## pseudomorphic cobalt on a bare TiN (111) surface terminated by titanium
DFT (PBEsol) results
remark: the same calculation in r2SCAN+rVV10 missed its lab check on wetting; the slab's magnetism may be an artefact
energy per atom to add monolayer 1 from the unstrained bulk metal (negative if it wets): 0.32 eV
energy per atom to add monolayer 2 from the unstrained bulk metal: 0.70 eV
energy per atom to add monolayer 3 from the unstrained bulk metal: 0.62 eV
change in surface energy from the first monolayer, against the bulk metal: 0.67 J/m²
binding energy per atom of the first monolayer against free atoms (positive if bound): 5.50 eV

## epitaxial Mo strained to the in-plane lattice of Zn(0001)
DFT (PBEsol) results
remark: the same calculation in r2SCAN+rVV10 missed its lab check on wetting
energy per atom to add monolayer 1 from the unstrained bulk metal (negative if it wets): 1.37 eV
energy per atom to add monolayer 2 from the unstrained bulk metal: 0.55 eV
energy per atom to add monolayer 3 from the unstrained bulk metal: 0.59 eV
change in surface energy from the first monolayer, against the bulk metal: 3.75 J/m²
binding energy per atom of the first monolayer against free atoms (positive if bound): 5.75 eV
energy per atom to bury the first monolayer under the substrate's top layer: -0.55 eV

## epitaxial V strained to the in-plane lattice of Co(0001)
DFT (PBEsol) results
remark: the same calculation in r2SCAN+rVV10 missed its lab check on wetting
energy per atom to add monolayer 1 from the unstrained bulk metal (negative if it wets): 0.34 eV
energy per atom to add monolayer 2 from the unstrained bulk metal: 0.17 eV
energy per atom to add monolayer 3 from the unstrained bulk metal: 0.28 eV
change in surface energy from the first monolayer, against the bulk metal: 1.05 J/m²

## epitaxial Rh strained to the in-plane lattice of Al(111)
rev-vdW-DF2 results
remark: the same calculation in r2SCAN+rVV10 missed its lab check on wetting
energy per atom to add monolayer 1 from the unstrained bulk metal (negative if it wets): -0.43 eV
energy per atom to add monolayer 2 from the unstrained bulk metal: 0.61 eV
energy per atom to add monolayer 3 from the unstrained bulk metal: 0.06 eV
change in surface energy from the first monolayer, against the bulk metal: -0.98 J/m²
binding energy per atom of the first monolayer against free atoms (positive if bound): 6.55 eV
energy per atom to bury the first monolayer under the substrate's top layer: -0.96 eV

## pseudomorphic Ta film on the bare ZrN(100) surface
DFT (PBEsol) results
remark: the same calculation in r2SCAN+rVV10 missed its lab check on wetting
energy per atom to add monolayer 1 from the unstrained bulk metal (negative if it wets): 1.44 eV
energy per atom to add monolayer 2 from the unstrained bulk metal: -0.43 eV
energy per atom to add monolayer 3 from the unstrained bulk metal: -0.32 eV
change in surface energy from the first monolayer, against the bulk metal: 2.20 J/m²
binding energy per atom of the first monolayer against free atoms (positive if bound): 7.49 eV

## pseudomorphic W on Ir(111)
RPBE results
remark: the same calculation in r2SCAN+rVV10 missed its lab check on wetting
energy per atom to add monolayer 1 from the unstrained bulk metal (negative if it wets): 0.21 eV
energy per atom to add monolayer 2 from the unstrained bulk metal: 0.35 eV
energy per atom to add monolayer 3 from the unstrained bulk metal: 0.44 eV
change in surface energy from the first monolayer, against the bulk metal: 0.52 J/m²
binding energy per atom of the first monolayer against free atoms (positive if bound): 7.44 eV
energy per atom to bury the first monolayer under the substrate's top layer: -0.99 eV

## epitaxial Fe strained to the in-plane lattice of Ti(0001)
DFT (PBEsol) results
remark: the same calculation in r2SCAN+rVV10 missed its lab check on wetting; the slab's magnetism may be an artefact; a layer relaxed to another structure in this method; includes a change of the substrate itself
energy per atom to add monolayer 1 from the unstrained bulk metal (negative if it wets): 0.27 eV
energy per atom to add monolayer 2 from the unstrained bulk metal: 0.54 eV
change in surface energy from the first monolayer, against the bulk metal: 0.59 J/m²
binding energy per atom of the first monolayer against free atoms (positive if bound): 5.39 eV
energy per atom to bury the first monolayer under the substrate's top layer: -0.27 eV

## epitaxial Al strained to the in-plane lattice of Pt(110)
RPBE results
remark: the same calculation in r2SCAN+rVV10 missed its lab check on wetting; the program warned about an electronic state; includes a change of the substrate itself
energy per atom to add monolayer 1 from the unstrained bulk metal (negative if it wets): -2.23 eV
energy per atom to add monolayer 2 from the unstrained bulk metal: 0.12 eV
change in surface energy from the first monolayer, against the bulk metal: -3.17 J/m²
binding energy per atom of the first monolayer against free atoms (positive if bound): 5.39 eV
energy per atom to bury the first monolayer under the substrate's top layer: -0.06 eV

## epitaxial Re strained to the in-plane lattice of Ir(100)
DFT (PBEsol) results
remark: the same calculation in r2SCAN+rVV10 missed its lab check on wetting
energy per atom to add monolayer 1 from the unstrained bulk metal (negative if it wets): 0.35 eV
energy per atom to add monolayer 2 from the unstrained bulk metal: -0.02 eV
energy per atom to add monolayer 3 from the unstrained bulk metal: -0.03 eV
change in surface energy from the first monolayer, against the bulk metal: 0.76 J/m²
binding energy per atom of the first monolayer against free atoms (positive if bound): 8.44 eV
energy per atom to bury the first monolayer under the substrate's top layer: -0.99 eV

## epitaxial Ti strained to the in-plane lattice of V(100)
r2SCAN+rVV10 results
remark: this method missed its lab check on wetting; the slab's magnetism may be an artefact
energy per atom to add monolayer 1 from the unstrained bulk metal (negative if it wets): -0.48 eV
energy per atom to add monolayer 2 from the unstrained bulk metal: 0.17 eV
change in surface energy from the first monolayer, against the bulk metal: -0.87 J/m²
binding energy per atom of the first monolayer against free atoms (positive if bound): 5.35 eV
energy per atom to bury the first monolayer under the substrate's top layer: 0.68 eV

## epitaxial Au strained to the in-plane lattice of Zn(0001)
DFT (PBEsol) results
remark: the same calculation in r2SCAN+rVV10 missed its lab check on wetting
energy per atom to add monolayer 1 from the unstrained bulk metal (negative if it wets): 0.26 eV
energy per atom to add monolayer 2 from the unstrained bulk metal: 0.38 eV
change in surface energy from the first monolayer, against the bulk metal: 0.72 J/m²
binding energy per atom of the first monolayer against free atoms (positive if bound): 3.47 eV
energy per atom to bury the first monolayer under the substrate's top layer: -0.02 eV

## pseudomorphic Mo on TiN(111), with a full layer of O in the places of the next N
DFT (PBEsol) results
remark: the same calculation in r2SCAN+rVV10 missed its lab check on wetting; an idealized termination
energy per atom to add monolayer 1 from the unstrained bulk metal (negative if it wets): 2.33 eV
energy per atom to add monolayer 2 from the unstrained bulk metal: -0.23 eV
energy per atom to add monolayer 3 from the unstrained bulk metal: 0.72 eV
change in surface energy from the first monolayer, against the bulk metal: 4.83 J/m²
binding energy per atom of the first monolayer against free atoms (positive if bound): 4.79 eV

## pseudomorphic Al on Pd(110)
r2SCAN+rVV10 results
remark: this method missed its lab check on wetting; the program warned about an electronic state; the slab's magnetism may be an artefact
energy per atom to add monolayer 1 from the unstrained bulk metal (negative if it wets): -2.14 eV
energy per atom to add monolayer 2 from the unstrained bulk metal: 0.03 eV
energy per atom to add monolayer 3 from the unstrained bulk metal: -0.23 eV
change in surface energy from the first monolayer, against the bulk metal: -3.21 J/m²
binding energy per atom of the first monolayer against free atoms (positive if bound): 5.88 eV
energy per atom to bury the first monolayer under the substrate's top layer: -0.11 eV

## pseudomorphic Ni on Rh(111)
RPBE results
remark: the same calculation in r2SCAN+rVV10 missed its lab check on wetting
energy per atom to add monolayer 1 from the unstrained bulk metal (negative if it wets): 0.11 eV
energy per atom to add monolayer 2 from the unstrained bulk metal: 0.09 eV
energy per atom to add monolayer 3 from the unstrained bulk metal: 0.15 eV
change in surface energy from the first monolayer, against the bulk metal: 0.27 J/m²
binding energy per atom of the first monolayer against free atoms (positive if bound): 4.03 eV
energy per atom to bury the first monolayer under the substrate's top layer: -0.05 eV

## epitaxial Cu strained to the in-plane lattice of Fe(100)
rev-vdW-DF2 results
remark: the same calculation in r2SCAN+rVV10 missed its lab check on wetting
energy per atom to add monolayer 1 from the unstrained bulk metal (negative if it wets): -0.20 eV
energy per atom to add monolayer 2 from the unstrained bulk metal: 0.04 eV
energy per atom to add monolayer 3 from the unstrained bulk metal: 0.02 eV
change in surface energy from the first monolayer, against the bulk metal: -0.41 J/m²
binding energy per atom of the first monolayer against free atoms (positive if bound): 3.80 eV

## pseudomorphic Mo on Ti(0001)
rev-vdW-DF2 results
remark: the same calculation in r2SCAN+rVV10 missed its lab check on wetting; the slab's magnetism may be an artefact
energy per atom to add monolayer 1 from the unstrained bulk metal (negative if it wets): 0.43 eV
energy per atom to add monolayer 2 from the unstrained bulk metal: 0.22 eV
energy per atom to add monolayer 3 from the unstrained bulk metal: 0.35 eV
change in surface energy from the first monolayer, against the bulk metal: 0.94 J/m²
binding energy per atom of the first monolayer against free atoms (positive if bound): 6.33 eV
energy per atom to bury the first monolayer under the substrate's top layer: -0.45 eV

## epitaxial Nb strained to the in-plane lattice of Mo(110)
rev-vdW-DF2 results
remark: the same calculation in r2SCAN+rVV10 missed its lab check on wetting
energy per atom to add monolayer 1 from the unstrained bulk metal (negative if it wets): -0.36 eV
energy per atom to add monolayer 2 from the unstrained bulk metal: -0.07 eV
energy per atom to add monolayer 3 from the unstrained bulk metal: 0.03 eV
change in surface energy from the first monolayer, against the bulk metal: -0.83 J/m²
energy per atom to bury the first monolayer under the substrate's top layer: 0.15 eV

## epitaxial Ru strained to the in-plane lattice of Ag(100)
RPBE results
remark: the same calculation in r2SCAN+rVV10 missed its lab check on wetting
energy per atom to add monolayer 1 from the unstrained bulk metal (negative if it wets): 2.19 eV
energy per atom to add monolayer 2 from the unstrained bulk metal: -0.38 eV
energy per atom to add monolayer 3 from the unstrained bulk metal: 0.94 eV
change in surface energy from the first monolayer, against the bulk metal: 3.96 J/m²
binding energy per atom of the first monolayer against free atoms (positive if bound): 3.78 eV
energy per atom to bury the first monolayer under the substrate's top layer: -0.63 eV

## epitaxial Pd strained to the in-plane lattice of Pt(110)
rev-vdW-DF2 results
remark: the same calculation in r2SCAN+rVV10 missed its lab check on wetting
energy per atom to add monolayer 1 from the unstrained bulk metal (negative if it wets): -0.28 eV
energy per atom to add monolayer 2 from the unstrained bulk metal: 0.01 eV
energy per atom to add monolayer 3 from the unstrained bulk metal: 0.03 eV
change in surface energy from the first monolayer, against the bulk metal: -0.41 J/m²
binding energy per atom of the first monolayer against free atoms (positive if bound): 4.30 eV
energy per atom to bury the first monolayer under the substrate's top layer: 0.24 eV

## pseudomorphic Nb on monolayer WS2
r2SCAN+rVV10 results
remark: this method missed its lab check on wetting
energy per atom to add monolayer 1 from the unstrained bulk metal (negative if it wets): 1.91 eV
energy per atom to add monolayer 2 from the unstrained bulk metal: -0.06 eV
energy per atom to add monolayer 3 from the unstrained bulk metal: 0.04 eV
change in surface energy from the first monolayer, against the bulk metal: 3.52 J/m²
binding energy per atom of the first monolayer against free atoms (positive if bound): 4.85 eV

## pseudomorphic Cu on bare TiC(100)
rev-vdW-DF2 results
remark: the same calculation in r2SCAN+rVV10 missed its lab check on wetting
energy per atom to add monolayer 1 from the unstrained bulk metal (negative if it wets): 0.69 eV
energy per atom to add monolayer 2 from the unstrained bulk metal: -0.43 eV
energy per atom to add monolayer 3 from the unstrained bulk metal: 0.24 eV
change in surface energy from the first monolayer, against the bulk metal: 1.18 J/m²
binding energy per atom of the first monolayer against free atoms (positive if bound): 2.91 eV

## epitaxial Co strained to the in-plane lattice of Ni(110)
rev-vdW-DF2 results
remark: the same calculation in r2SCAN+rVV10 missed its lab check on wetting
energy per atom to add monolayer 1 from the unstrained bulk metal (negative if it wets): 0.12 eV
energy per atom to add monolayer 2 from the unstrained bulk metal: 0.02 eV
energy per atom to add monolayer 3 from the unstrained bulk metal: -0.01 eV
change in surface energy from the first monolayer, against the bulk metal: 0.22 J/m²
binding energy per atom of the first monolayer against free atoms (positive if bound): 5.05 eV
energy per atom to bury the first monolayer under the substrate's top layer: -0.14 eV

## epitaxial Au strained to the in-plane lattice of Ag(110)
DFT (PBEsol) results
remark: the same calculation in r2SCAN+rVV10 missed its lab check on wetting
energy per atom to add monolayer 1 from the unstrained bulk metal (negative if it wets): -0.08 eV
energy per atom to add monolayer 2 from the unstrained bulk metal: -0.01 eV
energy per atom to add monolayer 3 from the unstrained bulk metal: 0.02 eV
change in surface energy from the first monolayer, against the bulk metal: -0.11 J/m²
binding energy per atom of the first monolayer against free atoms (positive if bound): 3.81 eV
energy per atom to bury the first monolayer under the substrate's top layer: -0.09 eV

## epitaxial Re strained to the in-plane lattice of Pd(100)
RPBE results
remark: the same calculation in r2SCAN+rVV10 missed its lab check on wetting; the program warned about an electronic state; the slab's magnetism may be an artefact
energy per atom to add monolayer 1 from the unstrained bulk metal (negative if it wets): 1.41 eV
energy per atom to add monolayer 2 from the unstrained bulk metal: -0.32 eV
energy per atom to add monolayer 3 from the unstrained bulk metal: 0.10 eV
change in surface energy from the first monolayer, against the bulk metal: 2.86 J/m²
binding energy per atom of the first monolayer against free atoms (positive if bound): 5.63 eV
energy per atom to bury the first monolayer under the substrate's top layer: -1.35 eV

## pseudomorphic Ag on bare θ-TaN(0001), ending in Ta
r2SCAN+rVV10 results
remark: this method missed its lab check on wetting; the slab's magnetism may be an artefact
energy per atom to add monolayer 1 from the unstrained bulk metal (negative if it wets): -0.53 eV
energy per atom to add monolayer 2 from the unstrained bulk metal: -0.18 eV
energy per atom to add monolayer 3 from the unstrained bulk metal: -0.01 eV
change in surface energy from the first monolayer, against the bulk metal: -1.15 J/m²
binding energy per atom of the first monolayer against free atoms (positive if bound): 3.70 eV

## pseudomorphic Nb on Re(0001)
r2SCAN+rVV10 results
remark: this method missed its lab check on wetting
energy per atom to add monolayer 1 from the unstrained bulk metal (negative if it wets): 0.06 eV
energy per atom to add monolayer 2 from the unstrained bulk metal: 0.28 eV
energy per atom to add monolayer 3 from the unstrained bulk metal: 0.27 eV
change in surface energy from the first monolayer, against the bulk metal: 0.15 J/m²
binding energy per atom of the first monolayer against free atoms (positive if bound): 6.70 eV
energy per atom to bury the first monolayer under the substrate's top layer: 0.38 eV

## epitaxial Ir strained to the in-plane lattice of Zr(0001)
DFT (PBEsol) results
remark: the same calculation in r2SCAN+rVV10 missed its lab check on wetting
energy per atom to add monolayer 1 from the unstrained bulk metal (negative if it wets): -0.10 eV
energy per atom to add monolayer 2 from the unstrained bulk metal: 1.84 eV
energy per atom to add monolayer 3 from the unstrained bulk metal: 0.75 eV
change in surface energy from the first monolayer, against the bulk metal: -0.18 J/m²
binding energy per atom of the first monolayer against free atoms (positive if bound): 8.48 eV
energy per atom to bury the first monolayer under the substrate's top layer: -0.55 eV

## epitaxial V strained to the in-plane lattice of Mo(110)
DFT (PBEsol) results
remark: the same calculation in r2SCAN+rVV10 missed its lab check on wetting
energy per atom to add monolayer 1 from the unstrained bulk metal (negative if it wets): -0.18 eV
energy per atom to add monolayer 2 from the unstrained bulk metal: -0.09 eV
energy per atom to add monolayer 3 from the unstrained bulk metal: -0.03 eV
change in surface energy from the first monolayer, against the bulk metal: -0.41 J/m²
energy per atom to bury the first monolayer under the substrate's top layer: -0.17 eV

## pseudomorphic W on bare WC(0001), ending in W
DFT (PBEsol) results
remark: the same calculation in r2SCAN+rVV10 missed its lab check on wetting
energy per atom to add monolayer 1 from the unstrained bulk metal (negative if it wets): 0.59 eV
energy per atom to add monolayer 2 from the unstrained bulk metal: 0.14 eV
energy per atom to add monolayer 3 from the unstrained bulk metal: 0.35 eV
change in surface energy from the first monolayer, against the bulk metal: 1.29 J/m²
binding energy per atom of the first monolayer against free atoms (positive if bound): 8.55 eV

## epitaxial Pt strained to the in-plane lattice of V(110)
RPBE results
remark: the same calculation in r2SCAN+rVV10 missed its lab check on wetting
energy per atom to add monolayer 1 from the unstrained bulk metal (negative if it wets): -1.11 eV
energy per atom to add monolayer 2 from the unstrained bulk metal: 0.24 eV
energy per atom to add monolayer 3 from the unstrained bulk metal: 0.30 eV
change in surface energy from the first monolayer, against the bulk metal: -2.77 J/m²
binding energy per atom of the first monolayer against free atoms (positive if bound): 5.94 eV
energy per atom to bury the first monolayer under the substrate's top layer: 0.76 eV

## pseudomorphic Pt on Nb(100)
r2SCAN+rVV10 results
remark: this method missed its lab check on wetting
energy per atom to add monolayer 1 from the unstrained bulk metal (negative if it wets): -1.56 eV
energy per atom to add monolayer 2 from the unstrained bulk metal: -0.01 eV
energy per atom to add monolayer 3 from the unstrained bulk metal: 0.32 eV
change in surface energy from the first monolayer, against the bulk metal: -2.30 J/m²
binding energy per atom of the first monolayer against free atoms (positive if bound): 7.67 eV
energy per atom to bury the first monolayer under the substrate's top layer: 0.85 eV

## epitaxial V strained to the in-plane lattice of Cu(110)
RPBE results
remark: the same calculation in r2SCAN+rVV10 missed its lab check on wetting
energy per atom to add monolayer 1 from the unstrained bulk metal (negative if it wets): 1.13 eV
energy per atom to add monolayer 2 from the unstrained bulk metal: -0.03 eV
change in surface energy from the first monolayer, against the bulk metal: 1.89 J/m²
binding energy per atom of the first monolayer against free atoms (positive if bound): 3.71 eV
energy per atom to bury the first monolayer under the substrate's top layer: -0.48 eV